DFT results

r²SCAN predicts that Si on Ga's site next to Zn on Ga's site in InGaZnO4 [P2/m] (Ga and Zn ordered in rows, charge 0, atom: O with 1 Si at 1.64 Å and 2 Zn at 2.03 to 2.13 Å, 1.6 Å from the defect) has an O Bader charge q (ground state) of -1.50 e and a change in O Bader charge relative to the perfect crystal of -0.20 e.

r²SCAN molecular dynamics gives one impact of a neutral 25 eV Ar atom on monoclinic HfO2(-111) after fluorination to a coverage of 18.3 F/nm² (incident along the normal, aimed at a point 0.1 Å from the highest Hf atom, on a line that passes 0.54 Å from F 1.8 Å above the top and 0.10 Å from Hf at the top, slab at 0 K, depths below the host's highest atom, negative above it) (remark: one trajectory, not a mean) a distance from the projectile to the nearest atom at 1.2 fs of 3.22 Å, a distance from the projectile to the nearest atom at 7.1 fs of 2.58 Å, a distance from the projectile to the nearest atom at 13.1 fs of 1.97 Å, a distance from the projectile to the nearest atom at 19.7 fs of 1.57 Å, a distance from the projectile to the nearest atom at 21.4 fs of 1.58 Å and a distance from the projectile to the nearest atom at 30.5 fs of 2.27 Å.

r²SCAN predicts that Er-doped wurtzite GaN with Er on 25% of cation sites (stress-free, one quasi-random Ga36Er12N48 cell) (remark: not checked against measurements) has a lattice parameter a of 3.338 Å and a c-axis length of 5.276 Å.

B2GP-PLYP-D3(BJ)//ωB97X-D3(BJ) predicts that the gas-phase dissociative ionization e⁻ + Rh(EtCp)(C2H4) → Rh(EtCp)⁺ + C2H4 + 2 e⁻ (remark: not checked against measurements) has a thermochemical reaction threshold ΔE(0 K) of 8.40 eV.

r²SCAN predicts that a Zn atom (bonded to 4 O at 1.91 to 2.20 Å) in amorphous indium gallium zinc oxide with an atomic ratio of In:Ga:Zn = 1:2:1 (defect-free, quenched sample 2) (remark: such values missed their lab check; a learned potential made the glass) has a ⁶⁷Zn quadrupolar coupling constant C_Q of 28.5 MHz and a η (EFG) of 0.58.

r²SCAN with spin–orbit coupling + Boltzmann transport with a constant mean free path gives Ta3Sn intermetallic [Pm-3n, no. 223] (r2SCAN structure) (remark: the same calculation in r2SCAN missed its lab check) a Hall carrier density at 295 K from the absolute value of the average Hall coefficient of 1.81 ×10²² cm⁻³ and a Hall mobility at 295 K divided by the mean free path in nm of 3.13 cm²/(V s).

r²SCAN+rVV10 predicts that chlorotrimethylsilane adsorbed on non-crystalline SiO2 with 4.1 surface OH groups per square nanometer (1.45 nm² cell) (remark: one patch of a glass that a learned potential made; the slab has a lower form) has a shortest Cl–H distance between the molecule and the surface (Cl in the molecule, H in the surface) of 2.21 Å, an adsorption-induced elongation of the molecule's longest-stretched Si-Cl bond of 3 % and a Bader charge of the adsorbate of 0.06 e.

optB88-vdW//rev-vdW-DF2 gives the reaction CH2NH* → CHNH* + H* on Ni-terminated δ-Ni2Si(100) (axes b < a < c) (remark: not checked against measurements) a reaction energy relative to isolated adsorbed species, without coadsorbate interactions of 0.10 eV.

rev-vdW-DF2 with HSE06 band edges predicts that a P dopant on a Ce site in ceria (CeO2) (with the pure elements as reservoirs) (remark: not checked against measurements) has a formation energy (EF = Eg/2) of 5.38 eV and a lowest-formation-energy charge state at midgap of 1 e.

one-shot HSE06 on r²SCAN+rVV10 orbitals and geometries gives a free-standing θ-Al2O3(100) slab (C2/m) with 6 cation layers (indexed on a 11.8 × 2.9 × 5.6 Å cell, 2×1 cell, with 1 H2O taken up on each face per 33 Å² cell) (remark: not checked against measurements) an energy relative to bulk corundum (α phase, R-3c) and isolated H2O at 0 K of 114.6 meV per cation and an energy of the crystal that it was cut from relative to the bulk α (corundum, R-3c) phase of 45.1 meV per cation.

HSE06 gives a Pt interstitial in β-Si3N4 (net spin 1 μB at charge +1 and 0 μB at charge 0) (remark: such values missed their lab check) a Franck–Condon relaxation energy in charge state +1 after a vertical transition from charge state 0 of 1.08 eV and a Franck–Condon relaxation energy in charge state 0 after a vertical transition from charge state +1 of 1.41 eV.

transition-state theory on rev-vdW-DF2//r²SCAN+rVV10 gives the etch step (*Si)2(*SiH)SiF + H2O(g) → (*Si)(*SiH)SiF(OH) + *SiH (H2O breaking the Si-Si back bond) on (2×1)-reconstructed Si(100) carrying one H on every dimer atom (1.18 nm² cell) (remark: r2SCAN+rVV10 missed its lab check on barriers) a log10 of the rate per vacant site in s⁻¹ for barrier crossing from the gas phase, 1 Torr and 25 °C of -14.8, a log10 of the rate per vacant site in s⁻¹ for barrier crossing from the gas phase, 1 Torr and 250 °C of -7.5, a log10 of the rate per vacant site in s⁻¹ for barrier crossing from the gas phase, 1 Torr and 600 °C of -3.5, a log10 of the surface reaction rate constant in s⁻¹ at 25 °C, from the adsorbed state of -9.6, a log10 of the surface reaction rate constant in s⁻¹ at 250 °C, from the adsorbed state of -0.6 and a log10 of the surface reaction rate constant in s⁻¹ at 600 °C, from the adsorbed state of 4.1.

r²SCAN on r²SCAN+rVV10 geometries predicts that the reaction Si-O + HF → Si-F + H-O of one molecule with one Si-O bond in Si28B6P4O75 glass (a borophosphosilicate with Si, B and P in the atomic proportions 14:3:2) (mean over 3 typical bonds) (remark: the same calculation in r2SCAN+rVV10 missed its lab check on reaction energies; the glass is a bond-switching model) has an energy of reaction from the separated gas molecule and glass, negative when energetically favored of 0.08 eV.

DD-PBE0 predicts that one added water molecule (whole or as two hydroxyls) in amorphous In-Ga oxide (In:Ga = 1:2) (at a site beside a void where it rests at charge 0 as two hydroxyls, with O bonded to In at 2.20 Å, In at 2.42 Å, In at 2.51 Å, and O bonded to Ga at 1.94 Å, Ga at 2.00 Å, Fermi level at the conduction band minimum, against water vapour) (remark: a learned potential made the glass; not checked against measurements, and a related check on crystals missed; without dispersion; one site in one model) has an E^f (q = 0) of -0.07 eV.

rev-vdW-DF2 predicts that the reaction Mo(CH3)Cl2* → MoCl2* + CH3* on Mo(110) (remark: this method puts whole depositions too far uphill) has a reaction energy relative to isolated adsorbed species, without coadsorbate interactions of -0.78 eV.

r²SCAN predicts that a Zn atom (bonded to 4 O; 3.75 Å from the defect) at interstitial H (charge -1; as H on metal; nearest metals Ga at 1.6 Å, Zn at 2.0 Å, In at 2.7 Å, Zn at 3.0 Å and Zn at 3.3 Å) in amorphous indium gallium zinc oxide with an atomic ratio of In:Ga:Zn = 4:2:3 (remark: not checked against measurements; a learned potential made the glass; usually not the lowest form at this charge; without the cell's charged background, about 0.2 eV higher per unit of positive charge; with the core hole its sign may differ) has a Zn 1s binding energy shift without final-state effects, relative to the Zn average in the defect-free film of 0.44 eV and an initial-state chemical shift of the Zn 1s XPS binding energy from the same atom's defect-free value of -0.04 eV.

LDA gives Y-substituted CaTiO3 perovskite (2 Y replacing Ca, 1 Ca vacancy, 8-f.u. cell) (lowest arrangement found, stress-free, space group Pm, pseudocubic axes a ≤ b ≤ c) (remark: not checked against measurements; the perovskite cell's tilts and polarity may come from its cation order) an average bond angle at anions shared by neighboring octahedra of 151.7 degrees and a largest departure of a unit-cell angle from 90° of 1.5 degrees.

r²SCAN+rVV10 predicts that W3 cluster adsorbed on clean GaAs(110) (lowest form found, including any reaction with the surface) (remark: this method missed its lab check; it reacts with the surface, and a lower structure may well be missing) has an Eb = [n E_adatom/slab − E_cluster/slab − (n − 1) E_slab]/n of 1.67 eV, a formation energy per metal atom (reference: bulk metal) of 2.66 eV and an average energy per atom needed to remove all atoms of the cluster from the surface to vacuum as free atoms of 5.69 eV.

optB88-vdW//rev-vdW-DF2 gives the reaction Ir(CH2CHCH2)2* + O* → Ir(CH2CHCH2)(CH2CHCH)* + OH* on Ir(211) (remark: the same calculation in rev-vdW-DF2 missed its lab check) an activation energy relative to the separately adsorbed reactants of 1.52 eV.

PBE0-D3(BJ)//ωB97X-D3(BJ) gives the gas-phase ion-pair formation e⁻ + Si(NEt2)(OMe)3 → Si(OMe)3⁻ + NEt2⁺ (rearranged) + e⁻ (remark: not checked against measurements) a thermochemical reaction threshold ΔE(0 K) of 7.99 eV.

r²SCAN ΔSCF on HSE06 geometries gives an Al atom (bonded to 5 O at 1.75 to 2.07 Å; 2.2 Å from the defect's centre; 2.9 Å into the amorphous Al2O3 from the interface) at an O vacancy (charge +2; 5.2 Å into the amorphous Al2O3 from the interface) in a stack of a-Al2O3 on a-InGa3Zn2O8 (remark: atoms' shifts narrowly missed their lab check; one small model of the interface; the frozen core made Al's shifts 12% off in test molecules) an Al 2p core-level shift (CLS) referenced to the same atom in the defect-free cell of 0.95 eV.

LDA on r²SCAN+rVV10 geometries predicts that an unsupported (100) thin film of β-phase (C2/m) Ga2O3 with a thickness of 6 cation layers (indexed on a 12.2 × 3.0 × 5.8 Å cell, 2×1 cell, with 1 NH3 taken up on each face per 35 Å² cell) (remark: not checked against measurements; sensitive to the arrangement of H) has an absolute value of the vacuum-level discontinuity across the film of 0.00 eV.

transition-state theory on r²SCAN+rVV10 with PBEsol's prefactor predicts that a single Rh adatom at a B step (with a triangular microfacet), with Si in every second site of its edge, of Rh(111) (remark: this method missed its lab check on barriers; the slab's magnetism may be an artefact; the added element's arrangement is assumed) has a ledge-diffusion hop rate per path along the step bottom at 25 °C of 1.3e-05 s⁻¹, a ledge-diffusion hop rate per path along the step bottom at 100 °C of 0.040 s⁻¹, a ledge-diffusion hop rate per path along the step bottom at 250 °C of 360 s⁻¹ and a ledge-diffusion hop rate per path along the step bottom at 400 °C of 56000 s⁻¹.

r²SCAN predicts that a Zn atom (neighbours O at 1.91, 1.96 and 2.02 Å; H at 1.65 Å; nearest metal Zn at 3.01 Å; 1.65 Å from the defect) at an O vacancy holding two H (charge 0; as two H on metals; the missing O was bonded to 4 Zn; nearest metals Zn at 1.9 Å, Zn at 2.0 Å, Zn at 2.1 Å, Zn at 2.1 Å and Zn at 3.7 Å) in amorphous In-Ga-Zn oxide (In:Ga:Zn = 1:1:4) (remark: not checked against measurements; a learned potential made the glass; includes a lasting rearrangement of the glass; with the core hole its sign may differ) has a Zn 1s binding energy shift without final-state effects, relative to the Zn average in the defect-free film of 0.13 eV and an initial-state chemical shift of the Zn 1s XPS binding energy from the same atom's defect-free value of 0.30 eV.